When an H atom (neighbours Ga at 1.59 Å (which has 3 O), Ga at 2.07 Å (4 O); nearest O at 2.56 and 2.56 Å) at interstitial H (charge -1; as H on metal; nearest metals Ga at 1.6 Å, Ga at 2.1 Å, Zn at 3.3 Å, In at 3.3 Å and Ga at 3.3 Å) in non-crystalline InGaZnO₄ is calculated with r2SCAN (remark: such values missed their lab check, which had only other elements; a learned potential made the glass; usually not the lowest form at this charge), the ²H quadrupolar coupling constant (C_Q) is 0.062 MHz and the electric-field-gradient (EFG) asymmetry η is 0.29.